Within r2SCAN, an O atom (bonded to 3 In at 2.11 to 2.26 Å) in InGaZnO4 in a low-density amorphous state at 4.75 g/cm³ (defect-free, quenched sample 1) (remark: such values missed their lab check; a learned potential made the glass) is found to have a ¹⁷O quadrupolar coupling constant C_Q of 3.69 MHz and an EFG tensor asymmetry of 0.21.